With r2SCAN with HSE06 band edges, we obtain for Zn on Be's site in wurtzite BeO (P63mc) (with the pure elements as reservoirs) (remark: not converged with the cell's size; not checked against measurements) a formation energy with Fermi level in mid gap of 3.77 eV and a most stable charge with Fermi level in mid gap of 0.00 e.

Calculations on In on Ti's site in rutile TiO2 (P42/mnm) (with the pure elements as reservoirs) with DFT-HSE06 (remark: a lower state may be missing; a hybrid suits this metal reservoir poorly; not checked against measurements) yield a formation energy with Fermi level in mid gap of 5.74 eV, a most stable charge with Fermi level in mid gap of -1 e, a formation energy with Fermi level at valence band top (charge +1) of 7.13 eV, a formation energy with Fermi level at valence band top (charge 0) of 7.19 eV and a formation energy with Fermi level at valence band top (charge -1) of 7.44 eV.

Calculations on $\mathrm{Si_{i}}$ in rutile SnO$_{2}$ (P4$_{2}$/mnm) (chemical potentials referenced to the elemental phases) with r2SCAN with HSE06 band edges (remark: a lower state may be missing; an unsure finite-size correction; not checked against measurements) yield a formation energy with Fermi level in mid gap of -4.02 eV and a most stable charge with Fermi level in mid gap of 4 e.

With rev-vdW-DF2 with HSE06 band edges, we obtain for $\mathrm{Zr_{Sr}}$ in tausonite (SrTiO$_{3}$) (chemical potentials referenced to the elemental phases) (remark: not checked against measurements) a formation energy with Fermi level in mid gap of -1.39 eV and a most stable charge with Fermi level in mid gap of 2 e.